Simulation summary

- NH₄Fe(HAsO₄)₂ (No. 2): r2SCAN+U mean Bader basin volume (N) 17.3 Å³, mean Bader basin volume (H) 2.2 Å³, mean Bader basin volume (Fe) 7.5 Å³, mean Bader basin volume (As) 7.6 Å³, mean Bader basin volume (O) 15.4 Å³
- C₁₈H₁₂ (No. 14): r2SCAN+rVV10 shifted to the HSE06 gap theoretical onset above band gap 0.20 eV, onset of direct absorption at 10 per μm 2.35 eV, direct absorption at 589 nm 0.00 per μm, efficiency of an ideal solar cell 0.5 μm thick by direct absorption 13.1 %
- Sc4RuCu2Zn (R-3m): r2SCAN interband ε2 (3 eV) 9.1, interband ε2 (5 eV) 9.6
- Fe2Ti3W(PO4)6 (P1): r2SCAN+U shifted to the HSE06 gap refractive index at 589 nm (at 35° from c) 1.75, refractive index at 589 nm (at 57° from a) 1.87, refractive index at 589 nm (at 54° from b) 1.89
- LiV₂O₅ (No. 31): r2SCAN+U formation energy -2.41 eV/atom
- Fe₆ZnInN₂ (No. 166): r2SCAN states at the Fermi level 0.68 per eV per atom
- LuBi₂O₄Cl (No. 123): r2SCAN electron mass (in the ab plane) 0.25 m_e, electron mass (along c) 0.43 m_e
- Sr₃Zn₄Al₂ (No. 12): r2SCAN colour CIELAB (L*) 84, colour CIELAB (a*) -4, colour CIELAB (b*) 7, colour CIELAB (C*) 8
- Mo4Cr2Al3C3 (C2/c): r2SCAN field gradient Vzz (Cr) 1.25 ×10²¹ V/m², field gradient's asymmetry (Cr) 0.68, quadrupole coupling size (Cr) 4.53 MHz, highest NQR line (Cr) 2.43 MHz
- ErNiB4 (Pbam): r2SCAN interband ε2 (0.5 eV) 51, interband ε2 (0.75 eV) 41, interband ε2 (1 eV) 24, interband ε2 (1.25 eV) 17, interband ε2 (1.5 eV) 13, interband ε2 (2 eV) 12
- Ag2CuCdCl6 (P1): r2SCAN+U volume 22.6 Å³/atom
- La₃IrZn₃ (No. 12): r2SCAN interband ε2 (0.5 eV) 82, interband ε2 (0.75 eV) 55, interband ε2 (1 eV) 38, interband ε2 (1.25 eV) 29, interband ε2 (1.5 eV) 23, interband ε2 (2 eV) 18